Calculated properties

corundum (alumina), hydrogen–yttrium defect pair (H_i–Y_Al), in the q = +1 charge state / r²SCAN (remark: such values missed their lab check) / initial-state O 1s binding-energy shift from the perfect crystal (one atom 2.8 Å from the defect's centre) 0.15 eV / initial-state O 1s binding-energy shift from the perfect crystal (one atom 2.9 Å from the defect's centre) 0.55 eV / initial-state O 1s binding-energy shift from the perfect crystal (one atom 3.4 Å from the defect's centre, the lower in value of 2 sorts there) 0.10 eV / initial-state O 1s binding-energy shift from the perfect crystal (one atom 3.4 Å from the defect's centre, the higher in value of 2 sorts there) 0.41 eV / initial-state O 1s binding-energy shift from the perfect crystal (one atom 3.5 Å from the defect's centre) 0.45 eV / initial-state O 1s binding-energy shift from the perfect crystal (one atom 4.0 Å from the defect's centre) 0.53 eV
monoclinic hafnium oxide (P21/c, No. 14), zirconium–sulfur defect pair (Zr_Hf–S_O), defect charge +2, O site with CN = 3, host d(O–Hf) = 2.04–2.14 Å / r²SCAN (remark: such values missed their lab check) / initial-state O 1s binding-energy shift from the perfect crystal (one atom 1.9 Å from the defect's centre) 2.75 eV / initial-state O 1s binding-energy shift from the perfect crystal (one atom 2.3 Å from the defect's centre) 0.72 eV / initial-state O 1s binding-energy shift from the perfect crystal (one atom 2.4 Å from the defect's centre) 0.60 eV / initial-state O 1s binding-energy shift from the perfect crystal (one atom 2.5 Å from the defect's centre) 0.37 eV / initial-state O 1s binding-energy shift from the perfect crystal (one atom 3.1 Å from the defect's centre) 0.48 eV / initial-state O 1s binding-energy shift from the perfect crystal (one atom 3.3 Å from the defect's centre, the lower in value of 2 sorts there) 0.43 eV